Computed values

Within DD-PBE0, interstitial H in amorphous InGaZnO4 of low density (5.53 g/cm³) (168-atom sample no. 3, Fermi level at the conduction band minimum, against ½H2) (remark: a learned potential made the glass; not checked against measurements; includes a lasting rearrangement of the glass) is found to have a formation energy at the most stable site (charge -1, as a hydroxyl beside two trapped electrons) of -0.45 eV. oxygen vacancy in amorphous mixed In–Ga oxide, metal ratio In:Ga = 1:2 (model 3 (180 atoms/cell), Fermi level at E<sub>C</sub>, reservoir ½O<sub>2</sub>) was studied in r2SCAN (remark: a learned potential made the glass; not checked against measurements), where its formation energy at the most stable site (charge +2) equals 2.35 eV and its formation energy at the most stable site (charge 0) equals 3.04 eV. Within r2SCAN, interstitial hydrogen in amorphous indium gallium zinc oxide (In:Ga:Zn = 1:4:1) (sample average, E<sub>F</sub> set to the CBM, μ = ½E(H<sub>2</sub>)) (remark: a learned potential made the glass; not checked against measurements) is found to have a formation energy at the most stable site (charge +1) of -0.87 eV and a formation energy at the most stable site (charge -1, counting only the hydride at -1) of 0.47 eV. Within HSE06, interstitial hydrogen in amorphous indium gallium zinc oxide (In:Ga:Zn = 1:2:1) (model 3 (171 atoms/cell), Fermi level at E<sub>C</sub>, reservoir ½H<sub>2</sub>) (remark: a learned potential made the glass; not checked against measurements; includes a lasting rearrangement of the glass) is found to have a formation energy at the most stable site (charge -1, as a hydroxyl beside two trapped electrons) of 0.46 eV.